{"formula": "Li3Au", "sg": "#221", "xc": "HISS", "remark": "doubtful", "average band velocity magnitude at EF [10⁵ m/s]": 8.018}
{"formula": "GaAgCa2", "sg": "#123", "xc": "r²SCAN+SOC", "remark": "doubtful", "average band velocity magnitude at EF [10⁵ m/s]": 5.887}
{"formula": "Ti3Si", "sg": "Pm-3m", "xc": "HSEsol", "remark": "doubtful", "average band velocity magnitude at EF [10⁵ m/s]": 2.909}
{"formula": "W3Nb", "sg": "#71", "xc": "vdW-DF2", "remark": "doubtful", "average band velocity magnitude at EF [10⁵ m/s]": 7.293}
{"formula": "TiIrCoAl", "sg": "F-43m", "case": "at 16 GPa", "xc": "PBEsol", "average band velocity magnitude at EF [10⁵ m/s]": 3.226, "max. atomic spin moment ms [Bohr magnetons]": 0.869}
{"formula": "BiTiS2", "sg": "#187", "case": "sheared by +1.8% between the [11-20] and [0001] axes", "xc": "PBEsol", "remark": "doubtful", "average band velocity magnitude at EF [10⁵ m/s]": 4.355}
{"formula": "Zr2AgCd", "sg": "P4/mmm", "case": "on the lattice of Zr2AgZn", "xc": "HSE06", "average band velocity magnitude at EF [10⁵ m/s]": 3.747}
{"formula": "CuZnBa2", "sg": "#123", "case": "lattice fixed to that of Ba2AuCu", "xc": "PBEsol", "remark": "doubtful", "average band velocity magnitude at EF [10⁵ m/s]": 3.719}